DFT results

At the DFT (PBEsol) level, Ta6NiPt in Pm-3 shows a bulk elastic modulus of 232 GPa.

According to hybrid DFT (HSE06), BaBi₂S₂O₄ in No. 5 has an avg. distance from O to its 2 NNs of 2.123 Å and an avg. distance from S to its 2 NNs of 2.552 Å.

According to WC, Hf₄N in No. 65 has a calculated electronic band gap of 0.00 eV.

At the vdW-DF-cx level, Sr2YAgSe4 in P2/m (at 2 GPa) shows a mean atomic volume of 25.9 Å³ per atom.

At the DFT (r2SCAN) level, HfZr₃N in No. 221 shows a density of states within about 0.2 eV of the Fermi energy of 0.834 states/eV per atom, an unscreened plasma energy averaged over polarisation directions of 4.335 eV and a (ρλ)_avg over directions of 10.63 10⁻¹⁶ Ω m².

At the DFT (r2SCAN) level, SrSnN in No. 129 shows a mean atomic volume of 21.2 Å³ per atom.

At the DFT (r2SCAN) level, Ti₃MoCN in No. 44 shows a unit-cell parameter a of 4.155 Å, a b lattice parameter of 4.247 Å, a c-axis lattice parameter of 8.713 Å, a density of 5.736 g/cm^3 and an average nearest-neighbour interatomic distance of 2.036 Å.

At the DFT (PBEsol) level, antiperovskite Li₃SH (remark: without LO-TO splitting) shows a highest optical phonon frequency at Γ of 1025 1/cm.

At the DFT (PBEsol) level, Li₃PTeSe₃ in No. 8 (-0.75% biaxial strain in the (100) plane) shows an ε_s of 9.9.

At the hybrid DFT (HSE06) level, Pb₅C₃Ge₂ in No. 119 shows a calculated electronic band gap of 0.00 eV.

At the HISS level, Al₂Te₃ in No. 44 shows a calculated minimum direct band gap of 2.003 eV. Experiment gives Al2Te3 (wurtzite, P63mc) an optical gap of 2.2 eV (300 K).

At the r2SCAN+D4 level, La₂Ag₂O₅ in No. 12 (-3% biaxial strain in the (100) plane) (remark: doubtful) shows an E_strain of 19.45 meV/atom.